intermetallic LaRh₂Sn (space group Pmmn, no. 59) was studied in r2SCAN, where its formation energy per atom equals -0.75 eV atom⁻¹.
Within r2SCAN, intermetallic Ce₂Ru₂In₃ (space group Pnma, no. 62) is found to have a formation energy per atom of -0.59 eV atom⁻¹.
Cs2SrPa2O7 (space group I4/mmm) was studied in r2SCAN, where its formation energy per atom equals -3.27 eV atom⁻¹.
intermetallic HfTi₂Nb (space group P4/mmm, no. 123) was studied in r2SCAN, where its formation energy per atom equals 0.04 eV atom⁻¹.
potassium europium zinc telluride (KEuZnTe₃) (space group Cmcm, no. 63) was studied in r2SCAN+rVV10, where its formation energy per atom equals -1.15 eV atom⁻¹.
Within r2SCAN, scandium palladium germanide (Sc₆PdGe₂) (space group P-62m, no. 189) is found to have a formation energy per atom of -0.70 eV atom⁻¹.
Within r2SCAN+U, magnesium titanium oxide (MgTi₄O₈) (space group F-43m, no. 216) is found to have a formation energy per atom of -3.15 eV atom⁻¹.
intermetallic Nb₂Fe₃Pt (space group P6₃/mmc, no. 194) was studied in r2SCAN, where its formation energy per atom equals -0.20 eV atom⁻¹.
Chevrel phase EuMo₆S₈ was studied in r2SCAN, where its formation energy per atom equals -1.06 eV atom⁻¹.
Within r2SCAN+rVV10, rubidium thorium plutonium sulfide (Rb₂ThPuS₄) (space group P2/m, no. 10) is found to have a formation energy per atom of -1.97 eV atom⁻¹.
Within r2SCAN, CaIn15Sn4 (space group P4/mmm) is found to have a formation energy per atom of -0.03 eV atom⁻¹.
Within r2SCAN+rVV10, Sn₂SiS₄ (space group P2₁/c, no. 14) is found to have a formation energy per atom of -0.62 eV atom⁻¹.
Within r2SCAN+rVV10, cobalt vanadium telluride (CoVTe₂) (space group P2₁/c, no. 14) is found to have a formation energy per atom of -0.31 eV atom⁻¹.
intermetallic TiNb₆V (space group Cmmm, no. 65) was studied in r2SCAN, where its formation energy per atom equals 0.03 eV atom⁻¹.
cerium cobalt silicide (CeCoSi) (space group P4/nmm, no. 129) was studied in r2SCAN, where its formation energy per atom equals -0.65 eV atom⁻¹.
Within r2SCAN, intermetallic Ti₃CoPd₂ (space group P4/mmm, no. 123) is found to have a formation energy per atom of -0.48 eV atom⁻¹.